{"formula": "RuIrSi2", "sg": "P21, #4", "xc": "DFT (PBEsol)", "V/N [Å^3/atom]": 13}
{"formula": "SnGeSi2O8", "sg": "Pmmm", "xc": "rigid-ion Morse (force field)", "remark": "without LO-TO splitting", "highest Γ-point phonon frequency [1/cm]": 999}
{"formula": "B4N2AsP", "sg": "P1, #1", "case": "[001] axis strained by +2%, remaining dimensions unchanged", "xc": "DFT (PBEsol)", "theoretical E_gap [eV]": 0.0}
{"formula": "SnS2 (stannic sulfide)", "case": "nanosheet, +4% uniaxial strain along the shortest lattice vector, other dimensions fixed", "xc": "DFT (PBEsol)", "conduction band minimum below the vacuum level [eV]": 5.5}
{"formula": "AlInN2", "sg": "Cm, #8", "xc": "DFT (PBEsol)", "remark": "doubtful", "relative permittivity ε_r (electronic contribution, averaged over directions)": 6.188, "static refractive index n(0) averaged over directions": 2.488}
{"formula": "RuSi2", "sg": "I4/mmm, #139", "case": "lattice fixed to that of RuAl2", "xc": "DFT (PBE)", "density of states N(E) averaged over approximately E_F ± 0.2 eV [states/eV per atom]": 0.770, "mean carrier speed at the Fermi energy [10⁵ m/s]": 4.495}
{"formula": "GeHf5N8", "sg": "I-4", "xc": "PET-OMat-S (machine-learned potential)", "V/N [Å^3/atom]": 15}
{"formula": "Ge2TiZrO6", "sg": "P4/mmm, #123", "xc": "r2SCAN+rVV10", "remark": "doubtful", "m_h* (harmonic average over directions) [m_0]": 1.620}
{"formula": "Sr2SnTiO6", "sg": "Pmm2, #25", "xc": "DFT (PBE)", "electron effective mass [m_0]": 0.41}
{"formula": "TiNbVN3", "sg": "Imm2", "case": "+4.5% biaxial strain in the (100) plane", "xc": "DFT-LDA", "maximum first-shell bond length around titanium [Å]": 2.202, "lattice strain Δd/d_0 of the (100) planes [%]": -2.948}
{"formula": "In2GaAlO6", "sg": "P-6m2", "case": "at 2 GPa", "xc": "r2SCAN meta-GGA", "remark": "without LO-TO splitting", "highest Γ-point phonon frequency [1/cm]": 751}
{"formula": "ZrTi2FeNi2", "sg": "P21/m, #11", "case": "biaxial ε_∥ = -1%, (001) plane", "xc": "DFT (PBEsol)", "V/N [Å^3/atom]": 14}
{"formula": "CoNiCu", "sg": "I4mm, #107", "xc": "MACE-MPA-0 (machine-learned potential)", "V/N [Å^3/atom]": 11}
{"formula": "Pt3NiAl4", "sg": "R3, #146", "xc": "vdW-DF2", "density of states N(E) averaged over approximately E_F ± 0.2 eV [states/eV per atom]": 0.253}
{"formula": "zincblende aluminum monophosphide", "case": "biaxially strained by +2.4% in the (110) plane, cell otherwise fixed", "xc": "DFT (PBE)", "strain energy [meV/atom]": 14.22, "mean biaxial stress (tension positive) [GPa]": 4.381}
{"formula": "SnLaSbTe4", "case": "nanosheet", "xc": "PBEsol+SOC", "remark": "doubtful", "ionization energy [eV]": 6.0}
{"formula": "L12 Cu3Ag", "xc": "PET-OMat-S (machine-learned potential)", "V/N [Å^3/atom]": 13}
{"formula": "Mo (molybdenum)", "sg": "Im-3m, #229", "xc": "r2SCAN meta-GGA", "density of states N(E) averaged over approximately E_F ± 0.2 eV [states/eV per atom]": 0.575, "mean carrier speed at the Fermi energy [10⁵ m/s]": 8.247}
{"formula": "NiHfF6", "sg": "Fm-3m, #225", "xc": "r2SCAN meta-GGA", "net spin moment [μB/atom]": 0.2}
{"formula": "ZnP4 (zinc tetraphosphide)", "sg": "P41212, #92", "case": "+2.4% strain applied along the [100] axis", "xc": "MACE-MPA-0 (machine-learned potential)", "V/N [Å^3/atom]": 19}
{"formula": "L12 NbRu3", "sg": "Pm-3m", "case": "-2.4% biaxial strain in the (001) plane, other dimensions held", "xc": "r2SCAN meta-GGA", "remark": "without LO-TO splitting", "highest Γ-point phonon frequency [1/cm]": 235}
{"formula": "HfTiGe2Si2", "sg": "C2", "case": "+0.8% uniaxial strain along [001]", "xc": "r2SCAN meta-GGA", "lattice parameter a [Å]": 5.022, "unit cell dimension b [Å]": 8.604, "c [Å]": 5.114, "density ρ [g/cm3]": 7.415, "nearest-neighbor distance averaged over all atoms [Å]": 2.633, "shortest bond length from Ti to its first coordination sphere [Å]": 2.649}
{"formula": "Pb2CdAs2", "sg": "Cmc21", "xc": "rev-vdW-DF2", "remark": "doubtful", "electron effective mass [m_0]": 0.34}
{"formula": "InGaSb2", "sg": "P3m1, #156", "xc": "DFT (PBE)", "incompressibility [GPa]": 39}